First-principles data

ordered In0.2Ga0.2Al0.6P (space group P1), neutral vacant gallium site, calculated in a cell of 40 atoms; r2SCAN meta-GGA; maximum atomic displacement in the host lattice: 0.261 Å
RbLi2YCl6 (space group R-3), neutral yttrium self-interstitial, calculated in a cell of 40 atoms; DFT (PBEsol); maximum atomic displacement in the host lattice: 3.887 Å
M-EuTaO4, neutral europium self-interstitial, calculated in a cell of 24 atoms; DFT (PBEsol); maximum atomic displacement in the host lattice: 0.258 Å
Mg2ScPd3 (space group P4/mmm), neutral hydrogen at an interstitial site, calculated in a cell of 24 atoms; r2SCAN meta-GGA; maximum atomic displacement in the host lattice: 0.198 Å
Ba2Pd3AuSn4 (space group P-4m2), neutral boron at an interstitial site, calculated in a cell of 30 atoms; r2SCAN meta-GGA; maximum atomic displacement in the host lattice: 0.510 Å
Ti2Rh (space group Cmcm), neutral vacant rhodium site, calculated in a cell of 36 atoms; r2SCAN meta-GGA; maximum atomic displacement in the host lattice: 0.174 Å
YPd3Au4 (space group C2/m), neutral Y interstitial, 32-atom cell; r2SCAN meta-GGA (remark: doubtful: a label or description may not fit the structure that was computed); maximum atomic displacement in the host lattice: 2.647 Å
Pt4PdCu4 (space group I4/mmm), neutral H interstitial, 27-atom cell; r2SCAN meta-GGA; maximum atomic displacement in the host lattice: 0.029 Å